Calculated properties

transition-state theory on HSE06-D3(BJ)//r2SCAN+rVV10 run on SiO₂(101) surface in the α-cristobalite phase with a silanol number of 4.9 OH/nm² (single silanols), etch step (*O)3SiF + COF2(g) → (*O)2SiF2 + *OCOF (COF2 breaking the Si-O back bond), A_cell = 1.63 nm² (remark: r2SCAN+rVV10 missed its lab check on barriers) finished: log10(r/s⁻¹) for barrier crossing per vacant site from the gas at 1 Torr and 25 °C = -28.5, log10(r/s⁻¹) for barrier crossing per vacant site from the gas at 1 Torr and 250 °C = -16.0, log10(r/s⁻¹) for barrier crossing per vacant site from the gas at 1 Torr and 600 °C = -9.1, log10(k/s⁻¹) for barrier crossing from the adsorbed state at 25 °C = -23.9, log10(k/s⁻¹) for barrier crossing from the adsorbed state at 250 °C = -8.8, log10(k/s⁻¹) for barrier crossing from the adsorbed state at 600 °C = -0.7